1. amorphous InGaZnO₄ slab bearing 6.9 OH per square nanometer of surface, band of the Ga-O stretch of OH bonded to Ga (the higher in wavenumber of 2 such; one mode per cell) at the reacting site before the step O-H* + O-AlCl2* → (O)2AlCl* + HCl (earlier: AlCl3 monomer binds at O-H and loses Cl as HCl), simulation cell of 1.2 nm²: GGA-PBEsol (remark: not checked against measurements; one small patch, and a learned potential made the glass; other bonds also changed, which the equation doesn't show; rough, from few k-points) in-plane IR intensity per cell (x + y) 110 km/mol
2. α-cristobalite SiO2(101) with 4.9 single silanols per nm², band of the Si-O stretch of OH bonded to Si (mixed with the bend of OH bonded to Si; motion of the slab's own bonds; 5 modes per cell) at the reacting site before the step O-H* + BCl3 → O-BCl2* + HCl, 1.6 nm² cell: rev-vdW-DF2 (remark: not checked against measurements) IR intensity per cell from the dynamic dipole normal to the surface 320 km/mol